Mo (molybdenum) (Im-3m, No. 229), substitutional Ti-P pair (both on Mo sites), supercell of 108 sites, pair 5.22 Å apart on sites 5.23 Å apart, no host atom adjacent to both / DFT-r2SCAN (remark: this method missed its lab check on indium's pairs in Cu and Ag) / binding energy E_b (positive values indicate an attractive interaction): -0.001 eV
aqueous [WOF4(OH)]⁻/[WOF4(OH)]²⁻ couple / r²SCAN-D4/SMD//B3LYP-D4 with 12 explicit outer waters (remark: the method's mean absolute error on like measurements is 0.30 V) / E°_red (vs. SHE): -0.54 V
step AlI2* + CuI* → AlI3* + Cu* on the η2-CuAl(001) surface terminated by Al/Cu (setting b < c < a) / RPBE//rev-vdW-DF2 (remark: this method puts whole depositions too far uphill) / reaction energy with each species adsorbed separately: 0.33 eV
hydroxylated monoclinic HfO2(-111) with 2.3 singly coordinated and 2.3 bridging OH per nm², after OH-for-F exchange at 4.6 per nm², one impact of a neutral 25 eV Ar atom, θ = 0°, impact point 0.1 Å from the uppermost Hf atom, impact parameter 1.88 Å to an F at +0.6 Å and 0.10 Å to an Hf at −0.4 Å relative to the top, T_s = 0 K / r²SCAN molecular dynamics (remark: not checked against measurements; one trajectory, not a mean) / number of unrestored bonds in the slab between the remaining atoms, after relaxing: 1 / newly formed bond count in the slab among the atoms that remain, after relaxation: 0.00
Ru(0001), with a full layer of H in fcc hollows, C atom (in a molecule with no bond to the surface; bonded to 2 H, N and C; one of 2 alike) of intact adsorbed SiMe3(NEt2), coverage 0.99 per nm² / RPBE ΔSCF on r²SCAN+rVV10 geometries (remark: its lab check passed, but had no case like this; at best metastable, as a reacted form is lower) / C 1s core-level binding energy (CLBE, Fermi-level reference, aligned to one measured peak): 284.85 eV
amorphous Ga-Zn oxide (Ga:Zn = 1:5), O atom (neighbours Ga at 1.88 Å (which has 4 O), Zn at 1.99 Å (4 O), Zn at 2.00 Å (4 O), Zn at 2.08 Å (5 O)), defect-free, quenched sample 5, 1 eV broadening, energy scale calibrated to ZnO's measured peak / r²SCAN with half a core hole (remark: not checked against measurements; a learned potential made the glass) / cross section at the 1st of 3 maxima in the O K-edge NEXAFS spectrum: 1.26 Mb / σ_peak (O K-edge, 2nd of 3 peaks): 1.40 Mb / O K-edge XAS peak height (absolute cross section, 3rd of 3 peaks): 0.60 Mb
P-4m2 InAlP2 with 6.8×10²⁰ Ge atoms/cm³ occupying 6.25% of the Al positions, ordered alloy host, periodically repeated neutral impurities of -42m point symmetry, r2SCAN lattice of the dopant-free host / DFT-r2SCAN (remark: not checked against measurements) / average Ge nearest-neighbor distance: 2.462 Å / displacement of the Ge atom from its ideal lattice site: 0.00 Å / total magnetic moment per dopant: 0.96 Bohr magnetons / average first-nearest-neighbor (1NN) distance at the host site prior to substitution: 2.389 Å
unmodified nickel (111), ordered monolayer of the amine C10H6F17N (R-NH2 → RNH2*, R = 1H,1H,2H,2H-perfluorodecyl), packing density 2.75 molecules/nm², 1 per supercell / rev-vdW-DF2 (remark: this kind of calculation missed its lab check; such changes were mostly too negative) / work function difference (coated minus uncoated): -1.20 eV
amorphous Zn2SiO4, reaction Zn-O + HCl → Zn-Cl + H-O of one molecule with one Zn-O bond, at one 1.87 Å bond picked as typical, with the attacked Zn bonded to 4 O, and the leaving O to 1 Si and 2 Zn at angles of 111° and 127° to the bond, before the molecule comes / r²SCAN+rVV10 (remark: a learned potential made the glass) / Bader effective charge of the Zn being attacked: 1.36 e / net Bader charge on the departing O: -1.45 e
diamond cubic silicon (Fd-3m, No. 227), Sn–S complex (SnSi–SSi), charge +1, spin 1/2, about C3v symmetry, nucleus: S with 3 Si at 2.41 to 2.42 Å and 1 Sn at 2.65 Å, part of the defect, 2.41 Å from the atom with the most spin / r²SCAN on HSE06 geometries (remark: probably depends on the cell's size; the isotropic part lacks core polarization) / isotropic component of the sulfur-33 hyperfine interaction: 284 MHz / uniaxial hyperfine constant (A∥ − a)/2 of sulfur-33: 1.63 MHz
bare (010)-oriented β-Ga2O3 surface, F atom (bonded to C; F-C 1.32 Å; one of 3 alike) of intact adsorbed hexafluoroacetylacetone (enol), adsorbed at an areal density of 0.73/nm² / HSE06 ΔSCF on r²SCAN+rVV10 geometries (remark: its lab check passed, but had no case like this; the surface is metastable, as it has a lower form; at best metastable, as a reacted form is lower; a bond of the surface opens) / F 1s BE (vs. E_vac of the adsorbate-free surface, one-point calibration to experiment): 694.54 eV
dication [Hg(C2H7NO)2]²⁺ in water, roughly seesaw, singlet, ligand bound by 2 alcohol OH and 2 amine N, protonated at coordinated alcohol O ×2; ligand, in any protonation state: ethanolamine / ωB97M-V/SMD//B3LYP-D4 with no outer waters / IAO charge on Hg: 1.34 e / mean intrinsic atomic orbital charge per ethanolamine ligand: 0.33 e / partial charge on the most positive H atom from intrinsic atomic orbital analysis: 0.421 e
amorphous GaZnO_x (Ga/Zn = 1/1), Zn atom (bonded to 4 O; to 5 O without the defect; 2.48 Å from the defect) at interstitial H (charge +1; as a hydroxyl; nearest metals Zn at 2.5 Å, Ga at 2.5 Å, Zn at 2.5 Å, Zn at 2.6 Å and Ga at 2.8 Å) / HSE06 on r²SCAN geometries (remark: such values missed their lab check; a learned potential made the glass; includes a lasting rearrangement of the glass) / C_Q(⁶⁷Zn): -18.7 MHz
NbAl3 (niobium trialuminide) (I4/mmm, No. 139), D0₂₂, isotropic in-plane tension of (110), free to relax along the normal / DFT-r2SCAN (remark: past the first instability in r2SCAN) / elastic strain energy per atom under a biaxial strain of 14%: 461.3 meV/atom / elastic strain energy per atom under a biaxial strain of 16%: 569.6 meV/atom / elastic strain energy per atom under a biaxial strain of 18%: 681.3 meV/atom / elastic strain energy per atom under a biaxial strain of 20%: 794.9 meV/atom / elastic strain energy per atom under a biaxial strain of 22%: 908.8 meV/atom / elastic strain energy per atom under a biaxial strain of 24%: 1022.3 meV/atom
BN (boron nitride) (P6_3mc, No. 186), wurtzite, uniaxial tension along [2-1-10], all other stress components relaxed / DFT-r2SCAN / true stress at 15% elongation: 84.4 GPa
reaction Mo(CH3NCH2)(N(CH3)2)3* → Mo(N(CH3)2)3* + CH3NCH2* on Si-terminated Mo5Si3(110) / harmonic transition-state theory on RPBE//rev-vdW-DF2 (remark: further bonds break past the saddle) / decadic logarithm of the forward rate coefficient in s⁻¹ at 200 °C: 0.7 / decadic logarithm of the forward rate coefficient in s⁻¹ at 300 °C: 2.8 / decadic logarithm of the forward rate coefficient in s⁻¹ at 400 °C: 4.3 / log10 k_b (s⁻¹ per site, unit coverages) at 300 °C: -9.2
subsurface O interstitial in Si/Ti-terminated C54-TiSi2(131), a < b < c, areal density 1.4 O nm⁻², lowest-energy site between 2.15 and 4.3 Å deep / RPBE on rescaled rev-vdW-DF2 geometries (remark: the same calculation in rev-vdW-DF2 missed its lab check on pure metals) / O incorporation energy referenced to gaseous H2O minus H2 (negative means exothermic): 1.37 eV / energy relative to the adsorbed state O*: 2.90 eV
surface reaction SiHCl3_ad → SiCl3_ad + H_ad on Si-terminated WSi2(112) (tetragonal phase) in the presence of 12.9 coadsorbed O per nm², supercell area of 1.24 nm² / rev-vdW-DF2 (remark: this method missed its lab check on clean surfaces' barriers; the surface itself rearranges; may include a further rebuilding of the surface) / E_TS − E_IS, with the adsorbed reactant as initial state: 1.21 eV / reverse activation barrier from the separately adsorbed products: 1.56 eV / transition-state energy relative to the gas-phase reactant: 0.71 eV / change in transition-state energy from the clean surface, with both energies relative to the gas: 0.65 eV
diamond (carbon), Al–Al complex (AlC–AlC), lowest-energy structure taken separately for each charge / DFT-r2SCAN (remark: the pair may not be bound) / lowest principal value of the defect elastic dipole, q = -1, Fermi energy at the valence-band maximum (expansion positive): 36.5 eV / intermediate principal value of the elastic dipole tensor (positive = expansive) for charge state -1, Fermi level at the VBM: 56.5 eV / largest eigenvalue of the defect force-dipole tensor at charge -1, with the Fermi level at the valence band edge (positive when the defect expands the lattice): 60.0 eV
N vacancy with added H near the interface of Si3N4 on the polar faces of GaN, 1.4 Å into amorphous Si3N4 from interface 2 (N face, (000-1), of GaN) / DFT-r2SCAN (remark: one site in one model; the passivant doesn't stay bonded at the defect; its depth differs with its charge; not checked against measurements) / H binding energy (positive if bound) relative to interstitial H 1.8 Å into amorphous Si3N4, Fermi level at the VBM of GaN: -0.12 eV / E_B for H relative to H_i 1.8 Å into a-Si3N4 (E_F at GaN midgap, E_B > 0 bound): -0.12 eV
theta-aluminium oxide, Si–Hf complex (SiAl–HfAl), lowest-energy structure taken separately for each charge / DFT-HSE06 (remark: the supercell may bias an open shell's anisotropy; not checked against measurements) / lowest principal value of the defect elastic dipole, q = -1, Fermi energy at the valence-band maximum (expansion positive): 11.2 eV / intermediate principal value of the elastic dipole tensor (positive = expansive) for charge state -1, Fermi level at the VBM: 16.2 eV / largest eigenvalue of the defect force-dipole tensor at charge -1, with the Fermi level at the valence band edge (positive when the defect expands the lattice): 29.7 eV
amorphous indium gallium zinc oxide with an atomic ratio of In:Ga:Zn = 3:1:1, In atom (bonded to 5 O; 3.24 Å from the defect) at interstitial H (charge -1; as H on metal; nearest metals Zn at 1.7 Å, In at 1.8 Å, Zn at 2.8 Å, Ga at 3.1 Å and In at 3.2 Å) / HSE06 on r²SCAN geometries (remark: such values missed their lab check, which had only other elements; a learned potential made the glass; usually not the lowest form at this charge) / ¹¹⁵In quadrupolar coupling constant C_Q: -227 MHz
bond scission step HCN* → CN* + H* on the Al/Ir-terminated (110) facet of IrAl decorated with Al adatoms at 15.6 nm⁻², supercell area of 1.02 nm² / r²SCAN+rVV10//rev-vdW-DF2 (remark: the same calculation in rev-vdW-DF2 missed its lab check on clean surfaces' barriers; the surface itself rearranges) / reverse activation barrier from the separately adsorbed products: 0.66 eV
Si DB (back bonds: 2 Si, 1 O) + S near the HfO2/Si(001) interface, d = 0.5 Å into Si, interface 1: upper Si(001)/HfO2 / HISS (remark: one site in one model; the site was built around H, so may be tight; a lower structure may be missing; the passivant also bonds to other atoms; not checked against measurements) / passivation reaction energy (negative if exothermic) exchanging atoms with orthorhombic S8 (Fermi level at mid-gap of Si): -1.43 eV / reaction energy of passivation by H2S with H2 released (negative if exothermic), E_F at mid-gap of Si: -0.93 eV
Rh (metallic rhodium) (Fm-3m, No. 225), (111) cleavage with La replacing Rh atoms at the fracture plane, 4.0 La atoms/nm² (1 per 4 primitive surface cells), charge-neutral supercell, cleaved between atomic layers 2.19 Å apart, La on the relaxed cleavage surface / DFT-r2SCAN (remark: r2SCAN probably overstates the clean faces' magnetism) / WF (of the face with La): 2.5 eV
Te-doped AlAs (F-43m, 3.4×10²⁰ cm⁻³, 1.56% of As sites substituted), periodic dopants in charge state q = 0, undoped lattice parameters from r2SCAN, w/o SOC / DFT-r2SCAN (remark: not checked against measurements) / energy shift on doping of the lowest component of the split conduction band minimum: -0.089 eV / CB-edge spectral weight in the lowest split level: 33 % / dopant-induced shift of the second-lowest CBM sublevel: 0.000 eV / spectral weight of the second-lowest CBM-derived level: 67 %
ZrO2 + 6.25 at.% La + 6.25 at.% Ta (cation basis), orthorhombic Pbca, antipolar, coherent with the (001) plane of the polar phase at +2% biaxial strain, in its own most stable orientation, one SQS supercell (Zr28La2Ta2O64) / HSE06 on r²SCAN+rVV10 geometries (remark: not checked against measurements) / ΔE relative to the polar Pca2_1 film: -2.3 meV per formula unit
interstitial O near the interface of a-SiO2 on a-InGaZnO4 (interface model 2), depth 1.1 Å in amorphous SiO2 measured from interface 2, bonds to 1 In and 1 O in the +1 charge state and to 3 In in the -2 state, Fermi energy at the VBM of a-InGaZnO4, referenced to molecular O2 / HISS (remark: one site in one model; its depth differs with its charge; not checked against measurements) / defect formation energy E_f for q = +1: -0.28 eV
α-gallium(III) nitride, Sc–Cd complex (ScGa–CdGa), charge 0, spin 1/2, about Cs symmetry, nucleus: Cd with 4 N at 2.14 to 2.28 Å, part of the defect, 2.28 Å from the atom with the most spin / DD-PBE0 on HSE06 geometries (remark: the isotropic part lacks core polarization) / ¹¹¹Cd isotropic hyperfine coupling constant: 381 MHz / anisotropic ¹¹¹Cd hyperfine coupling constant b (A∥ = a + 2b): -45.1 MHz
α-cristobalite SiO2(101) with 4.9 single silanols per nm², reaction Mg-O-H* + SiMe3(NMe2) → Mg-O-SiMe3* + HNMe2 (next cycle's ligand exchange; following O-H* + MgCp2 → O-Mg(C5H5)* + CpH and then O-Mg(C5H5)* + H2O → O-Mg(OH)* + CpH; the grafted Mg is bonded to two O and one OH of the surface), 1.63 nm² cell / HSE06-D3(BJ)//r²SCAN+rVV10 with a ωB97M-V cluster correction (remark: not checked against measurements; other bonds change too; the reference surface relaxed to a lower form; the starting fragment isn't quite the equation's) / net energy change from isolated reactants to isolated products: -0.71 eV / ΔE (separated reactants → adsorbed products, before desorption): -1.58 eV / desorption energy of the gas-phase product: 0.87 eV
a rearranged form of hydroxylated tetragonal SrTiO3(001), SrO-ended, with OH that bridge two Sr and lattice OH, after replacing 5.0 OH per nm² by Br, 1.21 nm² cell / HSE06//r²SCAN+rVV10 (remark: a rebuilt layer, which a real surface needn't reach) / change in vacuum level on surface modification, aligned to the potential in the slab interior: 2.32 eV
H hopping along the Ir/TiN coincidence interface (Ir(111) ∥ TiN(111), N-terminated), 16:13 coincidence cell, rotation angle 13.9°, TiN strained by 0.8% and 0.8% / DFT-r2SCAN (remark: this method missed its lab check; an idealized interface) / E_m(H_i) along [-101]: 0.91 eV / E_m(H_i) along [1-21]: 0.91 eV